DFT results

Task: estimate the GGA-PBEsol result for Hf1 Si4 V1 in Amm2, no. 38.
Answer: DOS near EF (about ±0.2 eV) 0.587 states/eV per atom

Task: estimate the GGA-PBEsol result for As1 C1 Na1 Ti2 in P4mm, no. 99 (-1.2% uniaxial deformation along [100]) (remark: doubtful).
Answer: DOS near EF (about ±0.2 eV) 0.448 states/eV per atom

Task: estimate the GGA-PBEsol result for antiperovskite Cr3GaN (-2.4% (001) biaxial strain).
Answer: DOS near EF (about ±0.2 eV) 0.934 states/eV per atom, E_strain 25.57 meV atom⁻¹ and mean biaxial stress (tension positive) -16.15 GPa

Q: What does vdW-DF-cx give for Cr3 Fe3 Sn2 in P-6m2, no. 187 (-1% uniaxial deformation along [0001])?
A: The DOS near EF (about ±0.2 eV) is 0.734 states/eV per atom, the spin polarization near the Fermi level is 17.45 % and the maximum local spin moment is 2.137 Bohr magnetons.

Q: What does DFT-LDA give for bcc Sr?
A: The DOS near EF (about ±0.2 eV) is 1.023 states/eV per atom and the average Fermi velocity is 3.163 10⁵ m/s.

Q: What does r²SCAN give for a 2D sheet of Se6 Sn2 V1?
A: The DOS near EF (about ±0.2 eV) is 0.368 states/eV per atom, the spin polarization near the Fermi level is 71.98 % and the maximum local spin moment is 1.335 Bohr magnetons.

Task: estimate the GGA-PBEsol result for Mn2Fe2PtNi5 in P4mm (-0.5% uniaxial strain along [001]).
Answer: DOS near EF (about ±0.2 eV) 1.008 states/eV per atom, spin polarization near the Fermi level -45.01 % and maximum local spin moment 3.365 Bohr magnetons

Q: What does GGA-PBE give for Co1 Ni1 O2 in R-3m, no. 166?
A: The DOS near EF (about ±0.2 eV) is 0.684 states/eV per atom, the average Fermi velocity is 1.227 10⁵ m/s, the spin polarization near the Fermi level is -99.94 % and the maximum local spin moment is 2.378 Bohr magnetons.